Simulation summary

[r2SCAN meta-GGA] orthorhombic Y2NiZn3 (Pmm2): volume = 19.3 Å^3/atom
[HSE06 hybrid DFT] orthorhombic BaNiO2 (Cmcm), ε_biax = +1.6% in the (100) plane: calculated direct band gap = 2.981 eV, direction-averaged hole mass mh (harmonic mean) = 1.780 m_0, average in-plane stress (tensile positive) = 2.788 GPa
[optPBE-vdW] orthorhombic Fe7Ni (Pmmm), ε_biax = -2.25% in the (001) plane: density of states within about 0.2 eV of the Fermi energy = 1.104 states/eV per atom, degree of spin polarisation around EF = -18.23 %, largest single-site spin moment (m_max) = 2.609 μB
[DFT (PBEsol)] monoclinic V2Cr2C3 (C2/m): volume = 9.6 Å^3/atom
[DFT (PBEsol)] monoclinic Co6Cu3AlIn2 (C2/m): aggregate compressional wave velocity VP = 5.251 km s⁻¹, polycrystalline shear wave velocity = 2.648 km s⁻¹, elastic Debye temperature θD = 382.6 K
[PET-OMat-S (machine-learned potential)] rhombohedral HgZn5S4Te2 (R3) (remark: without LO-TO splitting): maximum zone-center phonon frequency (no LO-TO splitting) = 294 cm-1
[MACE-MPA-0 (machine-learned potential)] Ca2ScBiO6 (R-3): polycrystalline shear modulus in the Voigt-Reuss-Hill approximation = 64.95 GPa, Hill-averaged Young's modulus = 166.7 GPa, elastic stiffness coefficient c11 = 240.5 GPa, elastic stiffness coefficient c12 = 109.5 GPa, elastic stiffness coefficient c13 = 80.87 GPa, elastic stiffness coefficient c33 = 161.7 GPa
[WC] hexagonal TaCu2Al (P63/mmc): density of states within about 0.2 eV of the Fermi energy = 0.277 states/eV per atom
[PBEsol+DMFT] orthorhombic MnGaB (Cmmm): largest lasting magnetic moment of any d shell in the paramagnetic regime = 0.384 μB, largest unscreened (instantaneous) d-shell local moment = 1.880 μB, mass enhancement m*/m = 1.494
[DFT (PBEsol)] Ca3N2 (P63/mmc): volume = 18.7 Å^3/atom
[r2SCAN meta-GGA] B20 RhSn, at 3 gigapascals: lattice parameter a = 5.130 Å, calculated density = 10.90 g/cc, average nearest-neighbor distance = 2.688 Å, distance from tin to the closest atom in its first coordination shell = 2.688 Å, distance from tin to the furthest atom in its first coordination sphere = 3.181 Å, dilatation ΔV/V = -1.743 %; vs expt.: RhSn (FeSi type (B20), P213) at ambient pressure: a = 5.12 Å
[HSE06 hybrid DFT] YC (F-43m): E_f = 0.59 eV/atom